Calculated properties

Formula, Case, Theory, Remark, "Lowest segregation energy E_seg,min with respect to the most stable solute site in bulk W (negative if bound) [eV]"
Ru at the Σ3 (112)[1-10] symmetric tilt grain boundary (coherent twin) in bcc W, 1.36 solute atoms per nm², DFT-r2SCAN, this method missed its lab check, -0.63